First-principles data

formula; space group; case; functional; remark; result
Ni4Sr2Si3Ge; Amm2, orthorhombic; -; DFT-PBEsol; -; cell volume per atom 16 Å^3/atom
SnBa4GeSeS7; P1, triclinic; -; LDA (VWN); -; calculated bandgap energy 2.0 eV
InPdRuMg; F-43m, cubic; -2.4% biaxial strain in the (111) plane; DFT (LDA); -; "density of electronic states g(E) within roughly 0.2 eV on either side of the Fermi level 0.388 states/eV per atom; Fermi-surface average of v_F 5.841 10⁵ m/s; total energy per atom referenced to zero strain 19.20 meV atom⁻¹; average in-plane stress (σ_xx + σ_yy)/2 (tensile > 0) -8.421 GPa"
ZnTi2Ge; P4/mmm, tetragonal; -; DFT-HSE06; -; "density of electronic states g(E) within roughly 0.2 eV on either side of the Fermi level 0.444 states/eV per atom; Fermi-surface average of v_F 5.523 10⁵ m/s; VRH shear modulus G 80.01 GPa; Young's modulus (Voigt–Reuss–Hill average) 199.6 GPa; c11 206.2 GPa; c12 92.70 GPa"
Al2CuTi3; P4/mmm, tetragonal; -; DFT-HSE06; -; calculated bandgap energy 0.0 eV
NiMn2Cr; P4/mmm, tetragonal; +1.5% uniaxial strain along [100]; optPBE-vdW; doubtful; "density of electronic states g(E) within roughly 0.2 eV on either side of the Fermi level 0.895 states/eV per atom; Fermi-surface average of v_F 2.155 10⁵ m/s; spin polarization around the Fermi energy -49.47 %; maximum local spin moment 2.725 Bohr magnetons; total energy per atom referenced to zero strain 0.773 meV atom⁻¹; axial stress under uniaxial loading (tensile positive) 1.313 GPa"
CuV3N; Pm-3m, cubic; on the lattice of Co3CuN; DFT-HSE06; -; lowest zone-centre optic mode frequency (negative when imaginary) 201.3 1/cm
ZrS2; R-3m, rhombohedral; +0.5% biaxial strain in the (0001) plane; r2SCAN+D3(BJ); -; "total energy per atom referenced to zero strain 0.589 meV atom⁻¹; average in-plane stress (σ_xx + σ_yy)/2 (tensile > 0) 0.818 GPa"
w-BAs; -; at 12 GPa; DFT-PBEsol; -; total (electronic + ionic) dielectric constant 10
SnB2TiSe6; R-3, rhombohedral; -; DFT-r2SCAN; -; cell volume per atom 23 Å^3/atom
CaB2C2; Pnnm; -; AM05; -; cell volume per atom 11 Å^3/atom
AlB2N3; Cm, monoclinic; -2% uniaxial strain along [100]; r2SCAN+rVV10; -; "cell length a 5.614 Å; lattice parameter b 2.632 Å; c-axis lattice parameter 7.017 Å; crystal density 2.974 g/cm³; average distance from each atom to its closest neighbor 1.535 Å; shortest Al–X distance (X in the first shell) 1.824 Å"
KGaGeSe3S; P1; -; DFT-PBEsol; -; "directionally averaged hole effective mass (harmonic mean) 1.749 m0; VRH shear modulus G 10.61 GPa; Young's modulus (Voigt–Reuss–Hill average) 26.85 GPa; highest Γ-point phonon frequency of the simulation cell 365.6 1/cm; mixing enthalpy with respect to I-4 KGaGeS4 and I-4 KGaGeSe4 2.001 meV atom⁻¹; Hill-averaged Poisson ratio 0.266"
Zn2Au2LaMg; P-3m1, trigonal; -; DFT-r2SCAN; without LO-TO splitting; highest-frequency Γ mode without LO–TO splitting 215 1/cm
Zn3NF3; Pm-3m, cubic; -; PET-MAD-S 1.6 (machine-learned potential); -; incompressibility 137 GPa
GaZnPdRh; F-43m, cubic; -; DFT-r2SCAN; -; "density of electronic states g(E) within roughly 0.2 eV on either side of the Fermi level 0.438 states/eV per atom; Fermi-surface average of v_F 5.375 10⁵ m/s; ħω_p (directional average) 5.896 eV; ρ × λ (directional average) 11.12 10⁻¹⁶ Ω m²"
GaIn2Cd3Sb3S3; Cm, monoclinic; -; optPBE-vdW; -; heat of formation -0.4 eV/atom
Zn3PI3; Pm; -2.4% uniaxial strain along [100]; DFT-HSE06; -; calculated direct band gap 3.020 eV
AlSc2SiGe; Imm2, orthorhombic; -; DFT-PBEsol; -; lowest zone-centre optic mode frequency (negative when imaginary) 126.3 1/cm
Rb2AgAuS2; P-6m2; -; PET-MAD-S 1.6+D3(BJ) (machine-learned potential); without LO-TO splitting; highest-frequency Γ mode without LO–TO splitting 222 1/cm
Hf2S3Se; C2/m, monoclinic; -; PET-MAD-S 1.6+D3(BJ) (machine-learned potential); without LO-TO splitting; highest-frequency Γ mode without LO–TO splitting 318 1/cm
PtPdCu2; Fm-3m; -; DFT-PBEsol; -; incompressibility 206 GPa
InAgAuPd; I-4m2, tetragonal; -; DFT-PBEsol; -; cell volume per atom 17 Å^3/atom
RhMoVTa; F-43m, cubic; -; PET-OMat-S (machine-learned potential); without LO-TO splitting; highest-frequency Γ mode without LO–TO splitting 221 1/cm